First-principles data

| crystal | system | method | remark | quadrupole interaction constant C_Q of the ⁷¹Ga nucleus [MHz] | quadrupolar asymmetry parameter ηQ |
|---|---|---|---|---|---|
| amorphous In-Ga oxide (In:Ga = 1:1) | Ga atom (bonded to 4 O; to 5 O without the defect; 2.65 Å from the defect) at an O vacancy with one H 3.2 Å away (charge -1; as H on metal; the missing O was bonded to 3 In and 1 Ga; the metals nearest to the vacant site are Ga at 1.7 Å, In at 1.8 Å, In at 2.5 Å, Ga at 3.6 Å and Ga at 3.7 Å) | DFT-r2SCAN | such values missed their lab check; a learned potential made the glass; metals trap two of the electrons, and in HSE06 such forms are almost never as stable as charge +1 | 26.5 | 0.56 |
| a-GaZnO (Ga:Zn = 2:1) | Ga atom (bonded to 4 O; 2.13 Å from the defect) at an O vacancy holding one H (charge +1; as H on metal; the missing O was bonded to 2 Ga and 1 Zn; nearest metals Ga at 1.6 Å, Zn at 1.9 Å, Ga at 2.1 Å, Zn at 3.4 Å and Zn at 3.7 Å) | DFT-r2SCAN | such values missed their lab check; a learned potential made the glass | 20.7 | 0.44 |